We ran PBEsol+D3(BJ) on CsLiSnN2 in P-4m2 (-0.5% biaxial strain in the (001) plane) and found that its electron effective mass is 0.22 m₀. We ran SevenNet-0 (machine-learned potential) on intermetallic IrRhPt6 in P-6m2, hexagonal (under biaxial strain of -1.2% in the (0001) plane) and found that its E_strain is 4.806 meV atom⁻¹ and its direction-averaged in-plane stress σip (positive for tension) is -4.317 GPa.